Simulation summary

Task: estimate the r2SCAN on HSE06 geometries result for the V_As-Si_As associate in zinc-blende GaAs (charge -1, spin 1/2, about C1 symmetry, nucleus: As with 4 Ga at 2.44 to 2.48 Å, 2.48 Å from the atom with the most spin) (remark: this charge is never the stable one; the isotropic part lacks core polarization; in a test radical the isotropic part was over 25% off the all-electron value).
Answer: ⁷⁵As isotropic hyperfine coupling constant a_iso 121 MHz and ⁷⁵As anisotropic hyperfine constant b (A∥ = a + 2b) 18.1 MHz

Q: What does DD-PBE0 on HSE06 geometries give for As on N's site next to Mn on Ga's site in wurtzite GaN (P63mc) (charge -1, spin 5/2, about C3v symmetry, nucleus: As with 3 Ga at 2.25 Å and 1 Mn at 2.35 Å, part of the defect, 2.35 Å from the atom with the most spin) (remark: the isotropic part lacks core polarization)?
A: The ⁷⁵As isotropic hyperfine coupling constant a_iso is 39.9 MHz and the ⁷⁵As anisotropic hyperfine constant b (A∥ = a + 2b) is 1.21 MHz.